crystal  symmetry  system  theory  remark  formation energy [eV]
MgNa$_{4}$Se$_{6}$Si$_{2}$  C2  neutral vacant Se site (VSe) (site 1 of 3), pure-element reservoirs, 26-atom supercell  TM  doubtful: it includes the strain energy of another functional's geometry  2.75